Computed values

(101) surface of α-cristobalite SiO$_2$ with 4.9 Q³ silanols per nm², reaction O-Si(SiCl3)(OH)2* + H2O → O-Si(OH)3* + SiHCl3 (co-reactant's ligand exchange; following O-H* + Si2Cl6 → O-Si(SiCl3)Cl2* + HCl and then O-Si(SiCl3)Cl2* + H2O → O-Si(SiCl3)Cl(OH)* + HCl and then O-Si(SiCl3)Cl(OH)* + H2O → O-Si(SiCl3)(OH)2* + HCl; the grafted Si is bonded to one O of the surface; SiCl3 = trichlorosilyl), A$_{cell}$ = 1.63 nm² by transition-state theory on rev-vdW-DF2//r²SCAN+rVV10 (remark: r2SCAN+rVV10 missed its lab check on barriers; a higher saddle may lie on the way) -> log10(k/s⁻¹) from the adsorbed state at 300 °C 2.2, log10(k/s⁻¹) from the adsorbed state at 400 °C 3.6
β-Si$_3$N$_4$(0001) with surface group densities of 6.0 nm⁻² for NH$_2$ and 6.0 nm⁻² for NH, etch step (*N)2(*NH)SiCl + HF(g) → (*N)2SiClF···*NH2 (HF adding across the Si-N back bond (to *NH)), A$_{cell}$ = 1.50 nm² by transition-state theory on HSE06-D3(BJ)//r²SCAN+rVV10 (remark: r2SCAN+rVV10 missed its lab check on barriers; a higher saddle may lie on the way) -> log10(k/s⁻¹) for barrier crossing from the adsorbed state at 25 °C -17.2, log10(k/s⁻¹) for barrier crossing from the adsorbed state at 250 °C -4.5, log10(k/s⁻¹) for barrier crossing from the adsorbed state at 600 °C 2.3